DFT results

At the DFT-r2SCAN level, TbCuPb in P63mc shows an elastic constant C11 of 150 GPa, an elastic constant C12 of 60.5 GPa, an elastic constant C13 of 42.0 GPa, an elastic constant C33 of 121 GPa and an elastic constant C44 of 61.6 GPa.